Calculated properties

crystal & case & method & remark & log10 of the rate coefficient for molecular desorption in s⁻¹ at 150 °C \\
\hline
amorphous SiO₂ with 4.1 OH/nm² & tricarbonyl(cycloheptatriene)molybdenum adsorbed on a full inhibitor layer of trimethoxy(propyl)silane (bound by Si(nPr)(OMe)3 + H* → SiC5H13O2* + CH4O; 2.8 per nm²), slab cell with a surface area of 1.45 nm² & transition-state theory on r²SCAN+rVV10 & not checked against measurements; one patch of a glass that a learned potential made; the slab has a lower form; with estimated vibrations & 12.1 \\
clean (0001) surface of ruthenium & tricarbonyl(trimethylenemethane)ruthenium adsorbed on a full inhibitor layer of C6H6 (bound by C6H6 → C6H6*; 2.5 per nm²), slab cell with a surface area of 1.57 nm² & transition-state theory on r²SCAN+rVV10 & not checked against measurements; with estimated vibrations & 12.5 \\